Computed values

clean Rh(111), C atom (in CO; bonded to O, and to 3 Rh of the surface) of the adsorbed product of the step Ru(dmbd)(CO)3 → Ru(dmbd)(CO)2* + CO* (dmbd = 2,3-dimethylbutadiene), at a coverage of 1.01/nm² / r2SCAN ΔSCF on r2SCAN+rVV10 geometries (remark: not checked against measurements; the product may have lower forms) / core-level C 1s binding-energy shift (relative to C bonded to O and Ru in gaseous Ru(dmbd)(CO)3, after adding the adsorbate-free surface's work function) -2.61 eV / initial-state part of the C 1s shift (relative to C bonded to O and Ru in gaseous Ru(dmbd)(CO)3, after adding the adsorbate-free surface's work function) 0.27 eV / final-state (screening) part of the C 1s shift (relative to C bonded to O and Ru in gaseous Ru(dmbd)(CO)3, after adding the adsorbate-free surface's work function) -2.88 eV
bare Ru(0001), C atom (in C3NiO3; bonded to O and Ni, and to Ru of the surface; one of 2 alike) of the adsorbed product of the step Ni(CO)4 → Ni(CO)3* + CO*, coverage 0.99 per nm² / PBEsol ΔSCF on r2SCAN+rVV10 geometries (remark: not checked against measurements; the product may have lower forms) / core-level C 1s binding-energy shift (relative to C bonded to O and Ni in gaseous Ni(CO)4, after adding the adsorbate-free surface's work function) -3.13 eV
amorphous SiO2 with 4.1 F per nm², C atom (bonded to H, N and C; one of 2 alike) of intact adsorbed pyridine, coverage 0.69 per nm² / r2SCAN ΔSCF on r2SCAN+rVV10 geometries (remark: not checked against measurements; one small patch, and a learned potential made the glass; the surface is metastable, as it has a lower form) / core-level C 1s binding-energy shift (relative to C bonded to H, N and C in gaseous pyridine) 0.88 eV / initial-state part of the C 1s shift (relative to C bonded to H, N and C in gaseous pyridine) 1.73 eV / final-state (screening) part of the C 1s shift (relative to C bonded to H, N and C in gaseous pyridine) -0.85 eV
clean W(110), C atom (in C6H18N3Ti; bonded to 3 H and N; one of 6 alike) of the adsorbed product of the step Ti(NMe2)4 → Ti(NMe2)3* + NMe2*, at a coverage of 0.88/nm² / r2SCAN ΔSCF on r2SCAN+rVV10 geometries (remark: not checked against measurements; the product may have lower forms) / core-level C 1s binding-energy shift (relative to C bonded to 3 H and N in gaseous Ti(NMe2)4, after adding the adsorbate-free surface's work function) -0.69 eV / initial-state part of the C 1s shift (relative to C bonded to 3 H and N in gaseous Ti(NMe2)4, after adding the adsorbate-free surface's work function) 1.50 eV / final-state (screening) part of the C 1s shift (relative to C bonded to 3 H and N in gaseous Ti(NMe2)4, after adding the adsorbate-free surface's work function) -2.19 eV
4H-SiC, Ta interstitial (Ta_i), 4H polytype, charge +3, atom: C with 3 Si at 1.86 to 1.98 Å and 1 Ta at 1.93 Å, 1.9 Å from the defect / r2SCAN ΔSCF (remark: such values missed their lab check) / core-level C 1s binding-energy shift (relative to the same site in the perfect crystal) 1.54 eV / core-level C 1s binding-energy shift (relative to the mean over C's sites in the perfect crystal) 1.52 eV / initial-state part of the C 1s shift (relative to the same site in the perfect crystal) 2.07 eV / final-state (screening) part of the C 1s shift (relative to the same site in the perfect crystal) -0.53 eV
bare Mo(110), C atom (bonded to H, 2 C and Ru; one of 4 alike) of intact adsorbed Ru(EtCp)2, coverage 0.89 per nm² / r2SCAN ΔSCF on r2SCAN+rVV10 geometries (remark: not checked against measurements; partly dissociated, with a bond stretched by over 18%) / core-level C 1s binding-energy shift (relative to C bonded to H, 2 C and Ru in gaseous Ru(EtCp)2, 1.43, 1.43 and 2.18 Å from its heavy neighbours, after adding the adsorbate-free surface's work function) -0.72 eV / initial-state part of the C 1s shift (relative to C bonded to H, 2 C and Ru in gaseous Ru(EtCp)2, 1.43, 1.43 and 2.18 Å from its heavy neighbours, after adding the adsorbate-free surface's work function) 1.35 eV / final-state (screening) part of the C 1s shift (relative to C bonded to H, 2 C and Ru in gaseous Ru(EtCp)2, 1.43, 1.43 and 2.18 Å from its heavy neighbours, after adding the adsorbate-free surface's work function) -2.07 eV
a-Al2O3 with OH coverage of 7.2 nm⁻², C atom (in C2H5Zn; bonded to 2 H, C and Zn) of reacted ZnEt2 (split into C2H5Zn (on O) and C2H5 (on Al)), at a coverage of 0.45/nm² / PBEsol ΔSCF on r2SCAN+rVV10 geometries (remark: not checked against measurements; one small patch, and a learned potential made the glass; the surface is metastable, as it has a lower form; other products may be lower) / core-level C 1s binding-energy shift (relative to C bonded to 2 H, C and Zn in gaseous ZnEt2) -0.97 eV
nitrided SiO2 film on the polar 4H-SiC surfaces, C atom (bonded to 4 Si at 1.87 to 1.89 Å; 6.4 Å into the 4H-SiC from the interface at the Si face (0001) of 4H-SiC) in a stack / r2SCAN ΔSCF on HSE06 geometries (remark: atoms' shifts narrowly missed their lab check; one small model of the interface) / core-level C 1s binding-energy shift (relative to the mean line inside the 4H-SiC) -0.02 eV
bare RuAl(110), C atom (bonded to 3 H and Si; one of 3 alike) of intact adsorbed SiMe3(NMe2), coverage 1.00 per nm² / PBEsol ΔSCF on r2SCAN+rVV10 geometries (remark: not checked against measurements; the hole is probably overscreened in this small cell; a charge-transfer final state, so the main line may lie higher) / core-level C 1s binding-energy shift (relative to C bonded to 3 H and Si in gaseous SiMe3(NMe2), after adding the adsorbate-free surface's work function) 0.21 eV
fluorine-passivated Si(100)-2×1 surface with a single F on every dimer atom, C atom (in C7H5CoO2; bonded to O and Co) of reacted CoCp(CO)2 (inserted into a surface Si-Si bond), at a coverage of 0.85/nm² / r2SCAN ΔSCF on r2SCAN+rVV10 geometries (remark: not checked against measurements; other products may be lower; less sure, as electrons probably drifted into a level that the hole pulls down) / core-level C 1s binding-energy shift (relative to C bonded to O and Co in gaseous CoCp(CO)2) -0.52 eV / final-state (screening) part of the C 1s shift (relative to C bonded to O and Co in gaseous CoCp(CO)2) -1.59 eV
bare TiN (100) substrate, C atom (in C5H2F5O2; bonded to 2 F and C) of reacted hexafluoroacetylacetone (enol) (split into C5H2F5O2 (on Ti) and F (on Ti)), at a coverage of 0.86/nm² / RPBE ΔSCF on r2SCAN+rVV10 geometries (remark: not checked against measurements; other products may be lower) / core-level C 1s binding-energy shift (relative to C bonded to 3 F and C in gaseous Hhfac, 1.34, 1.34, 1.34 and 1.52 Å from its heavy neighbours, after adding the adsorbate-free surface's work function) -7.54 eV
clean monoclinic HfO2(001) slab, C atom (bonded to H, N and C; one of 2 alike) of intact adsorbed pyridine, at a coverage of 0.95/nm² / PBEsol ΔSCF on r2SCAN+rVV10 geometries (remark: not checked against measurements; the surface is metastable, as it has a lower form; a bond of the surface opens) / core-level C 1s binding-energy shift (relative to C bonded to H, N and C in gaseous pyridine) 0.36 eV
p(2×2)-O/Ir(111) (0.25 ML, fcc hollow), C atom (bonded to O and 2 C, and to O of the surface) of intact adsorbed acetylacetone (enol), at a coverage of 0.98/nm² / r2SCAN ΔSCF on r2SCAN+rVV10 geometries (remark: not checked against measurements; a bond of the surface opens) / core-level C 1s binding-energy shift (relative to C bonded to O and 2 C in gaseous Hacac, 1.31, 1.38 and 1.49 Å from its heavy neighbours, after adding the adsorbate-free surface's work function) -0.52 eV / initial-state part of the C 1s shift (relative to C bonded to O and 2 C in gaseous Hacac, 1.31, 1.38 and 1.49 Å from its heavy neighbours, after adding the adsorbate-free surface's work function) 1.69 eV / final-state (screening) part of the C 1s shift (relative to C bonded to O and 2 C in gaseous Hacac, 1.31, 1.38 and 1.49 Å from its heavy neighbours, after adding the adsorbate-free surface's work function) -2.21 eV
pristine NiSi(010) in the Pnma setting with b as the smallest lattice parameter, C atom (bonded to 3 H and C) of intact adsorbed Pt(MeCp)Me3, at a coverage of 0.89/nm² / RPBE ΔSCF on r2SCAN+rVV10 geometries (remark: not checked against measurements; the thin slab distorts; the surface is metastable, as it has a lower form; partly dissociated, with a bond stretched by over 18%; at best metastable, as a reacted form is lower; a charge-transfer final state, so the main line may lie higher) / core-level C 1s binding-energy shift (relative to C bonded to 3 H and C in gaseous Pt(MeCp)Me3, after adding the adsorbate-free surface's work function) -0.92 eV
bare InP (110) substrate, C atom (bonded to 2 H, O and C) of intact adsorbed EtOH, at a coverage of 0.68/nm² / r2SCAN ΔSCF on r2SCAN+rVV10 geometries (remark: not checked against measurements) / core-level C 1s binding-energy shift (relative to C bonded to 2 H, O and C in gaseous EtOH) -0.55 eV / initial-state part of the C 1s shift (relative to C bonded to 2 H, O and C in gaseous EtOH) 1.16 eV / final-state (screening) part of the C 1s shift (relative to C bonded to 2 H, O and C in gaseous EtOH) -1.71 eV
bare amorphous InGaZnO4, C atom (in C2H6Al; bonded to 3 H and Al) of reacted AlMe3 (split into C2H6Al (on O and Zn) and CH3 (on In)), coverage 0.86 per nm² / PBEsol ΔSCF on r2SCAN+rVV10 geometries (remark: not checked against measurements; one small patch, and a learned potential made the glass; other products may be lower) / core-level C 1s binding-energy shift (relative to C bonded to 3 H and Al in gaseous AlMe3) -0.44 eV
clean Cu(111), C atom (in CH3; bonded to 3 H, and to 3 Cu of the surface) of reacted ZnMe2 (split into CH3Zn (on Cu) and CH3 (on Cu)), at a coverage of 1.14/nm² / PBEsol ΔSCF on r2SCAN+rVV10 geometries (remark: not checked against measurements; other products may be lower) / core-level C 1s binding-energy shift (relative to C bonded to 3 H and Zn in gaseous ZnMe2, after adding the adsorbate-free surface's work function) -1.02 eV
cubic diamond (C), Mg–O defect pair (Mg_C–O_C), charge -2, atom: C with 3 C at 1.47 to 1.49 Å and 1 Mg at 1.85 Å, 1.8 Å from the defect / r2SCAN ΔSCF (remark: such values missed their lab check) / core-level C 1s binding-energy shift (relative to the perfect crystal) -4.75 eV / initial-state part of the C 1s shift (relative to the perfect crystal) -4.85 eV / final-state (screening) part of the C 1s shift (relative to the perfect crystal) 0.10 eV
AlN(10-10) with one NH2 on each surface Al atom and one H on each surface N atom, C atom (in C4H10AlO; bonded to H, O and 2 C) of the adsorbed product of the step N-H* + AlMe2(OiPr) → N-AlMe(OiPr)* + CH4, at a coverage of 1.08/nm² / PBEsol ΔSCF on r2SCAN+rVV10 geometries (remark: not checked against measurements; the product may have lower forms) / core-level C 1s binding-energy shift (relative to C bonded to H, O and 2 C in gaseous AlMe2(OiPr)) -1.10 eV
p(2×2) asymmetric-dimer reconstruction of clean Ge(100), C atom (bonded to 3 H and C) of intact adsorbed acetic acid, at a coverage of 0.78/nm² / HSE06 ΔSCF on r2SCAN+rVV10 geometries (remark: not checked against measurements; less sure, as electrons probably drifted into a level that the hole pulls down) / core-level C 1s binding-energy shift (relative to C bonded to 3 H and C in gaseous AcOH) -0.42 eV
β-Si3N4(0001) (6.0 NH2/nm², 6.0 NH/nm²), C atom (in C5MoO5; bonded to O and Mo; C-O 1.15 Å, C-Mo 1.97 Å) of the adsorbed product of the step Mo(CO)6 → Mo(CO)5* + CO, at a coverage of 0.67/nm² / r2SCAN ΔSCF on r2SCAN+rVV10 geometries (remark: not checked against measurements; the product may have lower forms) / core-level C 1s binding-energy shift (relative to C bonded to O and Mo in gaseous hexacarbonylmolybdenum) -3.01 eV / initial-state part of the C 1s shift (relative to C bonded to O and Mo in gaseous hexacarbonylmolybdenum) -2.05 eV / final-state (screening) part of the C 1s shift (relative to C bonded to O and Mo in gaseous hexacarbonylmolybdenum) -0.96 eV